Simulation summary

SiH3 adsorbed on Ru(0001) precovered with 3.1 Me-amd per nm², 1.59 nm² cell, Me-amd: N,N'-dimethylacetamidinate by rev-vdW-DF2 → q_Bader(ads) 0.11 e, adsorption-induced work function shift Δφ 0.01 eV, maximum harmonic vibrational wavenumber of the adsorbate 1990 cm-1
CH3CNC(CH2)CH2/CoSi2(110) with mixed Co/Si termination by rev-vdW-DF2 (remark: the surface itself rearranges) → q_Bader(ads) -2.27 e, ΔΦ upon adsorption (1 adsorbate per 1.21 nm²) -0.62 eV, maximum harmonic vibrational wavenumber of the adsorbate 3039 cm-1
O2 adsorbed on Rh(111) precovered with 1.9 (MeCp) per nm², 1.57 nm² cell by rev-vdW-DF2 → q_Bader(ads) -0.84 e, adsorption-induced work function shift Δφ 0.18 eV, maximum harmonic vibrational wavenumber of the adsorbate 637 cm-1